Compound & Space group & Case & Theory & Volume per atom [Å3/atom] \\
\hline
Os2B & P63/mmc & - & GGA-PBEsol & 11.5 \\
In4Ge4O13F & Imm2 & no spin & r2SCAN meta-GGA & 10.9 \\
LiBe$_2$GaSe$_4$ & Pc & - & r2SCAN+rVV10 & 19.6 \\
Lu6BeI12 & R-3 & - & r2SCAN meta-GGA & 37.2 \\
BaLa2O4 & Pnma & - & SCAN & 17.8 \\
Hf$_4$CN$_3$ & R$\bar{3}$m & - & r2SCAN meta-GGA & 11.8 \\
ZnSnO$_2$F$_2$ & Pmma & - & r2SCAN meta-GGA & 11.9 \\
Ba3BiN & R-3m & - & r2SCAN+rVV10 & 33.6 \\